## ZrNbRh6 (#194)
r²SCAN results
resistivity at 300 K of a square wire 8 nm wide in r2SCAN, with any correction for spin-orbit coupling: 25.3 μΩ cm
Drude lifetime of the electrons at 300 K in r2SCAN, with any correction for spin-orbit coupling: 13.5 fs
phonon-limited resistivity at 77 K by Ziman's formula: 2.02 μΩ cm
plasma energy in r2SCAN, with any correction for spin-orbit coupling: 4.91 eV
rise of the phonon-limited resistivity with temperature at 300 K in r2SCAN, with any correction for spin-orbit coupling: 0.368 % per K
ratio of the highest to the lowest resistivity by direction in r2SCAN, with any correction for spin-orbit coupling: 1.06

## Sc2N (#166)
r²SCAN results
resistivity at 300 K of a square wire 8 nm wide in r2SCAN, with any correction for spin-orbit coupling: 34.0 μΩ cm
Drude lifetime of the electrons at 300 K in r2SCAN, with any correction for spin-orbit coupling: 12.2 fs
phonon-limited resistivity at 77 K by Ziman's formula in r2SCAN, with any correction for spin-orbit coupling: 2.03 μΩ cm
plasma energy in r2SCAN, with any correction for spin-orbit coupling: 3.54 eV
rise of the phonon-limited resistivity with temperature at 300 K in r2SCAN, with any correction for spin-orbit coupling: 0.439 % per K
ratio of the highest to the lowest resistivity by direction in r2SCAN, with any correction for spin-orbit coupling: 3.95